First-principles data

[r2SCAN meta-GGA] Th(HSO4)2(SO4) (P-1): ε_inf = 2.68, vibrational part of the static dielectric constant = 5.70, refractive index = 1.64, birefringence = 0.062, below-gap reflectance = 0.059, electronic polarizability volume = 19.5 Å³ per formula unit
[r2SCAN+rVV10 and HSE06] Fe2 Rb4 S5 (P-1): wavenumber of the highest-lying longitudinal polar phonon = 397 cm⁻¹
[r2SCAN+SOC] Al1 Ba1 F1 O4 Sr2 (I4/mcm), hole carriers: S (900 K, doping 1e+18 cm⁻³) = 791 μV/K, S (900 K, doping 1e+19 cm⁻³) = 592 μV/K, S (900 K, doping 1e+20 cm⁻³) = 394 μV/K, S (900 K, doping 1e+21 cm⁻³) = 197 μV/K
[r2SCAN meta-GGA] Ti5Si3C (P63/mcm): ħω_p,a = 2.6 eV, plasma frequency ω_p along c = 4.0 eV
[r2SCAN meta-GGA] Ca2 F8 Ru1 (C2/m) (remark: without LO-TO splitting): top zone-centre optical mode = 658 cm⁻¹
[r2SCAN meta-GGA] Ca4 O6 Pt1 (R-3c), T/K = 600: a-axis lattice thermal conductivity of a single 100 nm grain = 1.7 W/(m·K), b-axis κ_ph within one 100 nm crystallite = 1.7 W/(m·K), phonon thermal conductivity in the c direction inside one 100 nm grain = 2.5 W/(m·K)
[r2SCAN meta-GGA] Ca1 O6 Pd1 Se1 (P312), T/K = 300: frequency below which phonons contribute 50% of κ_L in 100 nm grains = 111 cm⁻¹, frequency below which phonons contribute 90% of κ_L in 100 nm grains = 238 cm⁻¹
[r2SCAN+U] Nd2CoMnO6 (P21/c): phonon free energy F_ph(50 K) = 62 meV per atom, phonon free energy F_ph(100 K) = 60 meV per atom, phonon free energy F_ph(200 K) = 51 meV per atom, phonon free energy F_ph(298 K) = 34 meV per atom, phonon free energy F_ph(600 K) = -55 meV per atom, phonon free energy F_ph(1000 K) = -228 meV per atom
[r2SCAN+SOC] Ca2Ti2SnO8 (C2/m), electrons: S (600 K, doping 1e+18 cm⁻³) = -762 μV/K, S (600 K, doping 1e+19 cm⁻³) = -564 μV/K, S (600 K, doping 1e+20 cm⁻³) = -366 μV/K, S (600 K, doping 1e+21 cm⁻³) = -170 μV/K
[r2SCAN+U] inverse spinel nickel gallium oxide (Imma): percent change in lattice parameter a per 1% change in volume = 0.36, per cent change in b-axis length for a unit-cell volume change of 1 per cent = 0.33, axial strain ε_c (%) at a volume strain of 1% = 0.31
[r2SCAN meta-GGA] Ba1 Nd2 S5 Zn1 (I4/mcm): vibrational frequency with the highest IR intensity = 135 cm⁻¹, absolute infrared intensity of the most intense band = 1769 km/mol, combined IR intensity of all vibrational modes = 4294 km/mol, wavenumber of the highest-lying longitudinal polar phonon = 399 cm⁻¹
[r2SCAN meta-GGA] F1 Ge1 O4 P1 (Pnma), T/K = 300: 100 × F_cubic/F_harmonic at classical thermal displacements = 12, 4ph percentage of the scattering rate of heat-carrying modes = 12, 100 × κ_C/(κ_P + κ_C) = 6
[r2SCAN meta-GGA] Ag1 Ca2 Pd2 (Immm): T_c (μ* = 0.10) = 0.00 K, T_c (μ* = 0.16) = 0.00 K
[HSE06 hybrid DFT] langasite Ba3Co3(TeO6)(PO4)2: ε_inf = 3.14, refractive index = 1.77, birefringence = 0.042, below-gap reflectance = 0.077, electronic polarizability volume = 33.0 Å³ per formula unit
[r2SCAN meta-GGA] Ge1 Li3 Na1 O4 (I4_1/a): root-mean-square displacement of Na along one axis at 0 K = 0.073 angstrom, root-mean-square displacement of Li along one axis at 0 K = 0.081 angstrom, root-mean-square displacement of Ge along one axis at 0 K = 0.037 angstrom, root-mean-square displacement of O along one axis at 0 K = 0.060 angstrom
[r2SCAN meta-GGA] Nb2Te3O11 (P21212): n (E ∥ a) = 2.113, refractive index n_b (E ∥ b) = 2.214, n_c = 2.028
[r2SCAN+SOC] S1 Sr3 Te2 (P-3m1): undoped electrical conductivity over relaxation time at 900 K = 9.5e-05 ×10¹⁸ per Ω m s
[HSE06+SOC] As1 Li1 Sr1 (Pnma), electron carriers: max. power factor/τ (T = 300 K) = 9.8 ×10¹⁰ W/(m K² s), max. power factor/τ (T = 600 K) = 31 ×10¹⁰ W/(m K² s), max. power factor/τ (T = 900 K) = 55 ×10¹⁰ W/(m K² s)
[HSE06+SOC] Ga2S3 (gallium sesquisulfide) (Imm2), hole carriers: S (900 K, doping 1e+18 cm⁻³) = 718 μV/K, S (900 K, doping 1e+19 cm⁻³) = 520 μV/K, S (900 K, doping 1e+20 cm⁻³) = 323 μV/K, S (900 K, doping 1e+21 cm⁻³) = 136 μV/K
[HSE06+SOC] S2 Sc2 Te1 (Immm): intrinsic Seebeck coefficient at 900 K with DOS scattering = 612 μV/K
[r2SCAN meta-GGA] La2 O4 (C2/m): percent change in lattice parameter a per 1% change in volume = 0.31, per cent change in b-axis length for a unit-cell volume change of 1 per cent = 0.27, axial strain ε_c (%) at a volume strain of 1% = 0.44
[r2SCAN meta-GGA] La2Zr2O7 (C2/m), at 600 K: 100 × F_cubic/F_harmonic at classical thermal displacements = 22, 4ph percentage of the scattering rate of heat-carrying modes = 16, 100 × κ_C/(κ_P + κ_C) = 18
[r2SCAN meta-GGA] Lu1 Mo1 Na2 O8 P1 (Ibca): phonon free energy F_ph(50 K) = 73 meV per atom, phonon free energy F_ph(100 K) = 70 meV per atom, phonon free energy F_ph(200 K) = 57 meV per atom, phonon free energy F_ph(298 K) = 37 meV per atom, phonon free energy F_ph(600 K) = -59 meV per atom, phonon free energy F_ph(1000 K) = -240 meV per atom
[r2SCAN+SOC] Ca2Bi2O5 (P21/c), holes: S (300 K, doping 1e+18 cm⁻³) = 553 μV/K, S (300 K, doping 1e+19 cm⁻³) = 359 μV/K, S (300 K, doping 1e+20 cm⁻³) = 188 μV/K, S (300 K, doping 1e+21 cm⁻³) = 53 μV/K